First-principles data

hydroxyl-covered anatase TiO2(001) with a terminal OH density of 4.7 × 10¹⁴ cm⁻², surface O atom (bonded to 2 H and Ti; donating an H bond to Br, donating an H bond to O; 0.1 Å above the adsorbate-free surface's top heavy atom) beside reacted HBr (split into Br (with no bond to the surface) and H (on O)), at a coverage of 0.78/nm²
functional: r2SCAN on r2SCAN+rVV10 geometries
remark: the real surface's full reconstruction is left out; other products may be lower
ground-state QTAIM charge of O: -1.29 e
final-state partial charge on O from Bader analysis, including the charge of the core hole: -0.81 e

metal-insulator-metal stack (amorphous Ta2O5, TiN(001) electrodes, O excess of 5.2 atoms/nm²), O atom (bonded to 2 Ta at 1.88 to 1.97 Å with an angle of 138°; 2.5 Å from the defect's centre; 4.1 Å into the amorphous Ta2O5 from the electrode's outer plane) at interstitial O (1.8 Å into the amorphous Ta2O5 from the electrode's outer plane) in a stack
functional: r2SCAN
remark: one small model of the interface; includes a wider rearrangement of the stack
ground-state QTAIM charge of O: -1.17 e
occupancy gain of the atom carrying the core hole (states within about ±1 eV of E_F): 0.00

clean monoclinic HfO2(001) surface, surface O atom (bonded to 2 Hf, and to Si of the adsorbate; 0.5 Å below the adsorbate-free surface's top heavy atom) beside intact adsorbed Si(OEt)4, at a coverage of 0.95/nm²
functional: r2SCAN on r2SCAN+rVV10 geometries
remark: the surface is metastable, as it has a lower form; partly dissociated, with a bond stretched by over 18%; at best metastable, as a reacted form is lower
ground-state QTAIM charge of O: -1.48 e
final-state partial charge on O from Bader analysis, including the charge of the core hole: -0.87 e

tantalum nitride (P-6m2), cleavage along a (10-10) plane decorated with O interstitials, WC structure type, O coverage 2.95 nm⁻² (1 per 4 primitive surface cells), neutral supercell, cut at a 1.70 Å interplanar gap, N termination on one side and Ta on the other, O remaining on the relaxed Ta-terminated surface
functional: r2SCAN
remark: r2SCAN probably overstates the clean faces' magnetism
O Bader charge: -0.93 e
d_min(O-Ta): 1.724 Å
vertical position of O with respect to the outermost host atom (positive outward): 1.72 Å

dimerized Ge(100) (2×1) fully covered by OH/H pairs, one per dimer, with the OH groups in line along one side of the row, surface O atom (bonded to H and Ge, and to Hf of the adsorbate; level with the adsorbate-free surface's top heavy atom; one of 2 alike) beside intact adsorbed HfCl4, at a coverage of 0.78/nm²
functional: r2SCAN on r2SCAN+rVV10 geometries
remark: at best metastable, as a reacted form is lower
ground-state QTAIM charge of O: -1.29 e
final-state partial charge on O from Bader analysis, including the charge of the core hole: -0.82 e
range of initial-state O 1s core-level shifts among like atoms (max − min): 0.11 eV

cubic yttrium oxide, (H(i)–V(O)) defect complex, charge +1, atom: O with 4 Y at 2.18 to 2.35 Å, 4.6 Å from the defect
functional: r2SCAN
remark: the H fills the vacancy
O Bader charge q (ground state): -1.45 e
change in O Bader charge relative to the perfect crystal: 0.02 e

rutile germanium dioxide (P42/mnm), (Sb(Ge)–As(Ge)) defect complex, defect charge of 0
functional: r2SCAN
O Bader charge (mean of 2 atoms, 1.4 Å from defect centre): -1.26 e
O Bader charge (mean of 4 atoms, 2.5 Å from defect centre): -1.27 e
O Bader charge (mean of 2 atoms, 3.2 Å from defect centre): -1.26 e
O Bader charge (mean of 2 atoms, 3.3 Å from defect centre): -1.29 e
O Bader charge (mean of 2 atoms, 3.6 Å from defect centre): -1.29 e
Bader charge of one Ge atom 4.3 Å from the defect center: 2.59 e

an extra O atom in amorphous NbN, in one cell, at the most stable site, with nearby atoms Nb 2.09, Nb 2.17, Nb 2.19, Nb 2.26, Nb 2.35 Å away
functional: r2SCAN
remark: a learned potential made the glass
net Bader charge of the oxygen atom: -1.29 e
approximate partial atomic volume of oxygen: 2.2 Å³
max. displacement u_max of the host atoms (reached by N): 0.42 Å

hydroxylated SnO2(110) surface of rutile carrying 4.7 terminal plus 4.7 bridging OH per nm², surface O atom (bonded to 2 Sn, and to Ga of the adsorbate; 0.7 Å below the adsorbate-free surface's top heavy atom) beside the adsorbed product of the step O-H* + GaMe3 → O-GaMe2* + CH4, at a coverage of 0.78/nm²
functional: r2SCAN on r2SCAN+rVV10 geometries
remark: the product may have lower forms
ground-state QTAIM charge of O: -1.28 e
final-state partial charge on O from Bader analysis, including the charge of the core hole: -0.79 e

molybdenum mononitride (Pnma), oxygen hopping between interstitial positions, kick-out ground state O_N, highest-energy saddle point along [010], nearest neighbours of O: 2 Mo, 2 N
functional: r2SCAN
O Bader charge: -1.04 e
V_Bader(O): 8.1 Å³

metal-insulator-metal stack (amorphous Al2O3, TiN(001) electrodes, O excess of 5.2 atoms/nm²), O atom (bonded to 1 Ti at 1.85 Å and 2 Al at 1.98 to 2.00 Å; bonded to the added Ti; 3.9 Å into the amorphous Al2O3 from the electrode's outer plane) at Ti on Al's site (2.2 Å into the amorphous Al2O3 from the electrode's outer plane) in a stack
functional: r2SCAN
remark: one small model of the interface; the stack has a lower, rebuilt form
ground-state QTAIM charge of O: -1.40 e
occupancy gain of the atom carrying the core hole (states within about ±1 eV of E_F): 0.00

hydroxylated wurtzite ZnO(0001), with 5.6 bridging OH per nm², surface O atom (bonded to Zn, and to C of the adsorbate; accepting an H bond from O; 0.6 Å above the adsorbate-free surface's top heavy atom) beside intact adsorbed CO, coverage 0.92 per nm²
functional: r2SCAN on r2SCAN+rVV10 geometries
remark: the slab has an unscreened polarization field; a bond of the surface opens
ground-state QTAIM charge of O: -1.25 e
final-state partial charge on O from Bader analysis, including the charge of the core hole: -0.75 e

(0001)-oriented α-Al2O3 with its surface hydroxylated to 15.3 bridging OH per nm², O atom (in C4H10AlO3; bonded to 2 O) of the adsorbed product of the step O-AlEt2* + O3 → O-AlEt(CH2CH2-OOOH)* (earlier: AlEt3 monomer binds at O-H and loses Et as C2H6), at a coverage of 0.73/nm²
functional: r2SCAN on r2SCAN+rVV10 geometries
remark: the product may have lower forms
ground-state QTAIM charge of O: -0.05 e

(101) surface of α-cristobalite SiO2 with a single-silanol density of 4.9 nm⁻², O atom (in C4H13N2O3Si; bonded to 2 O) of the adsorbed product of the step O-SiH(NMe2)2* + O3 → O-SiH(NMe2)(NMeCH2-OOOH)* (earlier: SiH(NMe2)3 binds at O-H and loses NMe2 as HNMe2), at a coverage of 0.61/nm²
functional: r2SCAN on r2SCAN+rVV10 geometries
remark: the product may have lower forms; less sure, as electrons probably drifted into a level that the hole pulls down
final-state partial charge on O from Bader analysis, including the charge of the core hole: 0.02 e
increase in the adsorbate's Bader electron population with the core hole (an overestimate of the charge transfer): 0.11

clean Cu2O(111), surface O atom (bonded to 3 Cu, and to Si of the adsorbate; 0.3 Å above the adsorbate-free surface's top heavy atom) beside reacted Si2Cl6 (split into Cl4Si2 (on Cu and O) and 2 × Cl (on Cu)), at a coverage of 0.81/nm²
functional: r2SCAN on r2SCAN+rVV10 geometries
remark: another termination may be more stable; the surface is metastable, as it has a lower form; other products may be lower; less sure, as electrons probably drifted into a level that the hole pulls down
final-state partial charge on O from Bader analysis, including the charge of the core hole: -0.90 e

β-Si3N4(0001) (6.0 NH2/nm², 6.0 NH/nm²), O atom (in Cl2OV; bonded to V) of the adsorbed product of the step N-H* + VOCl3 → N-VOCl2* + HCl, at a coverage of 0.67/nm²
functional: r2SCAN on r2SCAN+rVV10 geometries
remark: the product may have lower forms
ground-state QTAIM charge of O: -0.76 e